Computed values

r2SCAN on HSE06 geometries run on wurtzite gallium mononitride (P63mc, #186), Sc_Ga–Mn_Ga pair, charge -1, spin 5/2, about Cs symmetry, nucleus: N with 3 Ga at 1.90 to 1.91 Å and 1 Mn at 2.07 Å, 2.07 Å from the atom with the most spin (remark: in a test radical the isotropic part was over 25% off the all-electron value) finished: isotropic part of the nitrogen-14 hyperfine tensor = 2.33 MHz, ¹⁴N anisotropic hyperfine constant b (A∥ = a + 2b) = 0.35 MHz
PBEsol on HSE06 geometries run on BN (F-43m), vacancy of N next to interstitial H, charge +1, spin 1/2, about C3v symmetry, nucleus: N with 4 B at 1.49 to 1.58 Å, 2.98 Å from the atom with the most spin, mean of 3 alike finished: isotropic part of the nitrogen-14 hyperfine tensor = 1.23 MHz, ¹⁴N anisotropic hyperfine constant b (A∥ = a + 2b) = 1.18 MHz, e²Qq/h (¹⁴N) = -0.33 MHz, spin density integrated over the atom's Voronoi cell = 0.021 electrons
DD-PBE0 on HSE06 geometries run on wurtzite AlN (P63mc), Y on Al's site next to a vacancy of N, charge +2, spin 1/2, about Cs symmetry, nucleus: N with 4 Al at 1.82 to 1.91 Å, 1.82 Å from the atom with the most spin, mean of 2 alike finished: isotropic part of the nitrogen-14 hyperfine tensor = 5.23 MHz, ¹⁴N anisotropic hyperfine constant b (A∥ = a + 2b) = 1.56 MHz, spin density integrated over the atom's Voronoi cell = 0.030 electrons